Computed values

compound, method, impurity segregation energy from the bulk [eV], ΔΦBn [eV]
"boron dopant replacing silicon at site 3 of atomic plane 4 (coordinated by 4 Si) at the interface between silicon and amorphous Ti0.50Si0.50, sample 6", HSE06 + spin-orbit coupling, -0.53, 0.817
"sample 17 of the junction between amorphous Ti0.50Si0.50 and the underlying Si with one As atom in an interstice of the film (site 3, coordination shell of 4 Ti and 4 Si)", "r²SCAN (our DFT code, on VASP's structure)", -0.29, 0.000
"substitutional phosphorus impurity at the a-Ti0.33(Si,Ge)0.67-on-Si0.5Ge0.5 contact (sample 2, atomic plane 1, Si site 1, first shell of 2 Ge and 2 Si)", HSE06 + spin-orbit coupling, -1.07, -0.253